First-principles data

Calculations on Al(C2H5)2Cl* dissociation to Al(C2H5)2* + Cl* on the Al3Sc(111) surface exposing both Al and Sc with harmonic transition-state theory on RPBE//rev-vdW-DF2 (remark: no saddle was found on the path) yield a log10 of the forward rate constant in s⁻¹ at 200 °C of 11.1, a log10 of the forward rate constant in s⁻¹ at 300 °C of 11.5, a log10 of the forward rate constant in s⁻¹ at 400 °C of 11.8, a log10 of the backward rate constant in site⁻¹ s⁻¹ at 300 °C and unit coverages of 10.7 and a log10 of the reaction probability per gas-surface collision at 300 °C of -2.0.

Calculations on a full inhibitor layer of (dimethylamino)dimethyl(octyl)silane (bound by SiMe2(nOct)(NMe2) + H* → SiC10H23* + C2H7N) on a-Al2O3 with an OH site density of 7.2 sites/nm² (grafting density 2.7 molecules/nm², 1.11 nm² simulation cell) with r²SCAN+rVV10 (remark: this method missed its lab check on layers' densities and losses; one patch of a glass that a learned potential made; the slab has a lower form) yield a mean reaction energy per molecule of -1.37 eV and a reaction energy for reinstating the most weakly bound molecule in the layer of -1.30 eV.

Calculations on a vacancy of O at the 180° domain wall on (010) in polar orthorhombic (Pca21) Hf0.5Zr0.5O2 (with the tetragonal pattern reversed and the polar layers in register, which is locally Pbca, cations ordered in planes that alternate along c, charge 0, defect at (0.25, 0.75, 0.25) of the non-polar parent's cell, 3-fold O site, one defect per 53 Å² of wall, wall moving with oxygen crossing the cation plane) with PBEsol on r²SCAN+rVV10 geometries (remark: not checked against measurements) yield a ΔE‡ of the domain-wall step through the defect, easier direction of 0.664 eV, a harder-direction activation barrier for a domain-wall step across the defect of 0.731 eV, an overall energy barrier for the domain wall to pass the defect, easier direction of 0.770 eV, a maximum cumulative energy rise as the domain wall passes the defect, harder direction of 0.787 eV and a total barrier to moving the same area of domain wall with no defect present of 0.729 eV.

With r2SCAN meta-GGA, we obtain for a Ga atom (bonded to 4 O; 3.92 Å from the defect) at interstitial H (charge -1; as H on metal; nearest metals In at 1.9 Å, In at 2.1 Å, In at 2.8 Å, In at 2.8 Å and Zn at 2.9 Å) in InGaZnO4 in a low-density amorphous state at 4.75 g/cm³ (remark: not checked against measurements; a learned potential made the glass; the structure isn't a minimum in HSE06; usually not the lowest form at this charge; without the cell's charged background, about 0.2 eV higher per unit of positive charge; with the core hole its sign may differ) an initial-state ΔBE(Ga 1s) vs. the Ga mean in the defect-free film of -0.05 eV and an initial-state chemical shift of the Ga 1s XPS binding energy from the same atom's defect-free value of -0.42 eV.

Calculations on the gas-phase reaction Hf(CH3O)3Cp + SiH(NH2)3 → HfH(CH3O)3 + Si(NH2)3(cyclo[CHCHCHCHCH]) (second reactant: a molecular model of a hydride on nitride; surface modeled: silicon nitride) with ωB97M-V//ωB97X-D3(BJ) (remark: another of the model's groups binds in the highest saddle, which may lie too low) yield an Eckart tunneling correction factor for the highest transition state at 100 °C of 1, an Eckart tunneling correction factor for the highest transition state at 200 °C of 1, an Eckart tunneling correction factor for the highest transition state at 300 °C of 1 and an Eckart tunneling correction factor for the highest transition state at 400 °C of 1.

Calculations on a 3-atom Pt cluster on graphene (lowest form found, unreacted with the surface) with DFT (PBEsol) (remark: the same calculation in r2SCAN+rVV10 missed its lab check; the program warned about an electronic state) yield a per-atom atomization energy of the supported cluster, to free atoms and the bare surface of 3.46 eV.

Calculations on a Se_As center in zinc-blende AsGa (+1 charge state, 1 × 10²⁰ defects per cm³, excluding phonon scattering by free carriers) with r²SCAN + T-matrix and Boltzmann transport (remark: this method missed its lab check on dopants that give free carriers; the defect's scattering is probably a little low) yield an average phonon-defect scattering rate at 0.5 THz due to force-constant changes only of 0.0024 ns⁻¹, an average phonon-defect scattering rate at 1 THz due to force-constant changes only of 0.053 ns⁻¹, an average phonon-defect scattering rate at 1.5 THz due to force-constant changes only of 0.62 ns⁻¹, an average phonon-defect scattering rate at 2 THz due to force-constant changes only of 4.6 ns⁻¹, an average phonon-defect scattering rate at 3 THz due to force-constant changes only of 5.5 ns⁻¹ and an average phonon-defect scattering rate at 4 THz due to force-constant changes only of 4.0 ns⁻¹.

Calculations on oxygen vacancy with 2 incorporated hydrogen atoms near the interface of amorphous Al2O3 on amorphous InGaZnO4 (z = 0.4 Å into amorphous Al2O3, with z = 0 at interface 2) with TASK (remark: one site in one model; the passivant doesn't stay bonded at the defect; includes a wider rearrangement of the stack; an unsure charge correction; the same calculation in HSE06 missed its lab check) yield an E_t − E_v (+4/+2), a-InGaZnO4 of 2.02 eV.